Compound, System, Functional, Remark, Result
the reaction OCHNCHC(O)O* → OCHNCHCO* + O* on Cu(111), -, RPBE//rev-vdW-DF2, not checked against measurements, ΔE of reaction with adsorbates at infinite separation 0.70 eV
"rearranged form of amorphous Si3N4 with F and NH, after replacing 1.7 N per nm² by 3 F each", "reaction N(surface) + 3 HF(g) → 3 F(surface) + NH3(g), 1.16 nm² cell", RPBE//r2SCAN+rVV10, "not checked against measurements; a rebuilt layer, which a real surface needn't reach; its edge-sharing tetrahedra may be unusually reactive; one patch of a glass that a learned potential made", "cumulative average reaction energy up to this coverage, starting from zero -3.73 eV; ΔE_r averaged over the coverage interval starting at 0.9 nm⁻² and ending at this coverage -3.57 eV"
adatom of Se on free-standing pentagonal monolayer PdSe₂, -, r2SCAN+rVV10, the carrier is lower when delocalised; such values missed their lab check, (0/+) charge transition level above the VBM -0.64 eV; (0/+) charge transition level below the CBM 2.25 eV; CTL (+1/0) w.r.t. vacuum -6.25 eV
gaseous SiHMe3, name: trimethylsilane, ωB97M-V without VV10//ωB97X-D3(BJ), -, magnitude of the dipole moment 0.57 D
wurtzite ZnO doped with 8.33% Ca on the cation sites, "(0001) film at +3% biaxial strain, one quasi-random Zn44Ca4O48 cell", GGA-PBEsol, the same calculation in r2SCAN+rVV10 missed its lab check, "ordinary component of the high-frequency dielectric tensor, E ⊥ c 4.94; ion-clamped dielectric constant parallel to c 4.94"
decomposition of surface-bound Ru(CH₃NC(CH₂)NCH₃) to adsorbed Ru and adsorbed CH₃NC(CH₂)NCH₃ on ruthenium (101̄1), -, rev-vdW-DF2, this method puts whole depositions too far uphill, ΔE of reaction with adsorbates at infinite separation -0.17 eV
Si-terminated C49-TiSi₂(021) slab (cell edges a < c < b) with adsorbed SiBr, -, rev-vdW-DF2, -, q_ads (Bader) -0.28 e; adsorption-induced work function change at a coverage of one adsorbate per 1.36 nm² 0.04 eV; highest adsorbate normal-mode frequency (harmonic approximation) 417 cm⁻¹
α-cristobalite SiO2(101) with 4.9 single silanols per nm², "etch step (*O)SiF3 + H2(g) → *OH + SiHF3(g) (H2 breaking the last Si-O back bond; once the site has reacted with 2 HF), 1.63 nm² cell", HSE06-D3(BJ)//r2SCAN+rVV10 with a CCSD(T) cluster correction, r2SCAN+rVV10 missed its lab check on barriers, "ΔE‡ relative to the adsorbed reactants 2.59 eV; ΔE_TS vs. isolated reactants 2.51 eV; reverse activation barrier with respect to the adsorbed final state 1.51 eV; overall energy barrier (largest increase from any state to a subsequent one, including desorption) 2.59 eV"